Simulation summary

Crystal  Space group  Case  Functional  Remark  Result
δ′-niobium(III) nitride  P6_3/mmc, #194  substitutional Zn impurity at the Nb site, sublattice concentration 1/18  r²SCAN+SOC  -  DOS within ~0.4 eV of EF 0.251 states/eV per atom
CaFe2Al3  Cmcm, #63  -  SOGGA  -  DOS within ~0.4 eV of EF 0.706 states/eV per atom; spin polarization P close to the Fermi level -24.66 %; largest on-site spin moment 1.553 μ_B
W2RuNi  P4/mmm, #123  substitutional Ir impurity at the Ru site, sublattice concentration 1/8  hybrid DFT (HSE06)  -  DOS within ~0.4 eV of EF 0.402 states/eV per atom
Ti4BiSb3  R3, #146  -  hybrid DFT (HSE06)  -  DOS within ~0.4 eV of EF 0.443 states/eV per atom; enthalpy of mixing ΔH_mix from the P213 end members TiBi and TiSb 5.588 meV atom⁻¹
Mg2YAg  Cmcm, #63  neutral O interstitial, 32-atom supercell  DFT (LDA)  -  DOS within ~0.4 eV of EF 0.586 states/eV per atom
TaW4N5  Cm, #8  -  DFT (r2SCAN)  -  DOS within ~0.4 eV of EF 0.447 states/eV per atom
Zr8C3N4  C2/m, #12  neutral native N interstitial, 30-atom supercell  DFT (PBEsol)  -  DOS within ~0.4 eV of EF 0.277 states/eV per atom
Ca4InSb  P4/mmm, #123  substitutional Cd impurity at the Sb site, sublattice concentration 1/4  hybrid DFT (HSE06)  -  DOS within ~0.4 eV of EF 0.397 states/eV per atom
Ba2AuIn4Ge3  C222, #21  substitutional Sb impurity at the Ge site (4-fold site), sublattice concentration 1/9  DFT (r2SCAN)  -  DOS within ~0.4 eV of EF 0.367 states/eV per atom
V6RhCo  Pm-3, #200  neutral Co vacancy, 32-atom supercell  DFT (PBEsol)  -  DOS within ~0.4 eV of EF 1.085 states/eV per atom
NbTi3O8  C2/m, #12  neutral O vacancy (site 2 of 3), 36-atom supercell  GFN1-xTB (tight binding)  -  DOS within ~0.4 eV of EF 0.706 states/eV per atom
Nb2WAlC2  P6_3mc, #186  -  hybrid DFT (HSE06)  -  DOS within ~0.4 eV of EF 0.329 states/eV per atom
MnAl  Pm-3m  Sn substituting for Mn, 1 in 16  HISS  -  DOS within ~0.4 eV of EF 0.329 states/eV per atom; spin polarization P close to the Fermi level -30.47 %; largest on-site spin moment 4.225 μ_B
PtAu3  Pmmm  neutral Au vacancy (next to 10 Au and 2 Pt), 32-atom cell  hybrid DFT (HSE06)  -  DOS within ~0.4 eV of EF 0.303 states/eV per atom
Hf2Zr3C5  C2/m, #12  -  hybrid DFT (HSE06)  -  DOS within ~0.4 eV of EF 0.104 states/eV per atom
SrRhPF  P4/nmm, #129  substitutional Sb impurity at the P site, sublattice concentration 1/8  DFT (PBEsol)  -  DOS within ~0.4 eV of EF 0.439 states/eV per atom
Hf3Zr4TiN8  R-3m, #166  substitutional S impurity at the N site (next to 3 Hf and 3 Zr), sublattice concentration 1/16  hybrid DFT (HSE06)  -  DOS within ~0.4 eV of EF 0.289 states/eV per atom
Zr3Cr8Al  P3m1, #156  neutral Cr vacancy (site 2 of 4), 36-atom supercell  mBEEF  -  DOS within ~0.4 eV of EF 0.994 states/eV per atom
V3Cr5  Im-3m, #229  substitutional Co impurity at the Cr site (next to 8 Cr), sublattice concentration 1/20  DFT (r2SCAN)  -  DOS within ~0.4 eV of EF 0.739 states/eV per atom
LaCo  P6_3/mmc, #194  neutral La vacancy, 32-atom supercell  SOGGA  -  DOS within ~0.4 eV of EF 0.793 states/eV per atom; spin polarization P close to the Fermi level -9.82 %; largest on-site spin moment 0.745 μ_B
ScAl2Si  I-4m2  neutral Al-on-Si antisite, 36-atom cell  HSEsol  -  DOS within ~0.4 eV of EF 0.310 states/eV per atom
TiTa5Al2C4  P-3m1, #164  -  hybrid DFT (HSE06)  -  DOS within ~0.4 eV of EF 0.187 states/eV per atom; VRH shear modulus G 164.7 GPa; Young's modulus (Voigt–Reuss–Hill average) 400.4 GPa; elastic constant C11 457.5 GPa; elastic constant C12 127.1 GPa; elastic constant C13 138.0 GPa
La2Pd2Au3  C2/m, #12  neutral B interstitial, 28-atom supercell  vdW-DF2  -  DOS within ~0.4 eV of EF 0.526 states/eV per atom
Ta3Si  I-4, #82  -  optB88-vdW  -  DOS within ~0.4 eV of EF 0.672 states/eV per atom
MgTaRuCo  F-43m, #216  substitutional Ni impurity at the Co site, sublattice concentration 1/8  hybrid DFT (HSE06)  -  DOS within ~0.4 eV of EF 0.223 states/eV per atom
MoN  Pm-3m  -  r²SCAN+rVV10  -  DOS within ~0.4 eV of EF 0.348 states/eV per atom
Zr4GaGe7  C2, #5  substitutional Ti impurity at the Zr site (next to 10 Ge), sublattice concentration 1/16  hybrid DFT (HSE06)  -  DOS within ~0.4 eV of EF 0.196 states/eV per atom
Ba2SrMgO  P4/mmm, #123  -  DFT (r2SCAN)  -  DOS within ~0.4 eV of EF 0.748 states/eV per atom
Ti3Mo2Ni  P4/mmm, #123  substitutional Hf impurity at the Mo site, sublattice concentration 1/8  DFT (PBEsol)  -  DOS within ~0.4 eV of EF 1.088 states/eV per atom
9R-barium ruthenium trioxide  -  -  GAM  -  DOS within ~0.4 eV of EF 0.635 states/eV per atom
La2Zn2In3  P21/m  Al substituting for Zn, 1 in 8  hybrid DFT (HSE06)  doubtful: the average over energy may be far from the value at the Fermi level itself, and can even change the other way  DOS within ~0.4 eV of EF 0.305 states/eV per atom
RuPtZnAl  F-43m, #216  -  r²SCAN+SOC  -  DOS within ~0.4 eV of EF 0.307 states/eV per atom